S-terminated Ti2SC(0001) (211 MAX type) covered by V(110) | r2SCAN+rVV10 | separation work 3.77 J m⁻² | W_adh (upper limit 2 × metal surface energy) 3.77 J m⁻² | contact angle 73 deg | equilibrium interfacial distance d_0 1.75 angstrom
hexagonal Nd(0001)/cubic Pt(111) interface | r2SCAN+rVV10 | ideal work of separation (W_sep) 4.61 J m⁻² | shortest film–substrate distance 2.65 angstrom | contact potential difference Φ(Nd) − Φ(Pt) -2.50 eV
Pm-3m YPt3(110) on P21/m In6S7(100) | r2SCAN+rVV10 (remark: this method failed a lab check: work of separation) | ideal work of separation (W_sep) 2.48 J m⁻²
Fm-3m CaO(100) on Fm-3m GeTe(100) | r2SCAN+rVV10 | ideal work of separation (W_sep) 0.43 J m⁻² | shortest film–substrate distance 3.26 angstrom | interfacial dipole energy -0.75 eV
orthorhombic MoO3(100)/cubic Ho2O3(100) interface | r2SCAN+rVV10 | ideal work of separation (W_sep) 1.19 J m⁻² | shortest film–substrate distance 1.78 angstrom | interfacial dipole energy 1.88 eV
Fm-3m Ir(100) on P-4m2 CdZnTe2(001) [zincblende (100)] | r2SCAN+rVV10 (remark: this method failed a lab check: work of separation) | ideal work of separation (W_sep) 2.59 J m⁻²
rhombohedral LiPb(11-20)/hexagonal Ru(0001) interface | r2SCAN+rVV10 | ideal work of separation (W_sep) 2.52 J m⁻² | shortest film–substrate distance 2.65 angstrom | contact potential difference Φ(LiPb) − Φ(Ru) -1.28 eV
orthorhombic Ni2Si(001)/tetragonal RuO2(100) interface | r2SCAN+rVV10 | ideal work of separation (W_sep) 2.94 J m⁻² | shortest film–substrate distance 1.64 angstrom | contact potential difference Φ(Ni2Si) − Φ(RuO2) -0.85 eV
hexagonal ZrNi3(10-10)/trigonal ZrSe2(0001) interface | r2SCAN+rVV10 (remark: this method failed a lab check: work of separation) | ideal work of separation (W_sep) 1.63 J m⁻²
cubic NdHg(100)/tetragonal CaO2(001) interface | r2SCAN+rVV10 (remark: this method failed a lab check: work of separation) | ideal work of separation (W_sep) 9.45 J m⁻²
cubic VTc(110)/tetragonal MoO2(100) interface | r2SCAN+rVV10 | ideal work of separation (W_sep) 3.39 J m⁻² | shortest film–substrate distance 1.93 angstrom | contact potential difference Φ(VTc) − Φ(MoO2) -1.58 eV
I4/mmm SrO2(001) on P41212 TeO2(100) | r2SCAN+rVV10 | ideal work of separation (W_sep) 0.54 J m⁻² | shortest film–substrate distance 2.42 angstrom | interfacial dipole energy 0.49 eV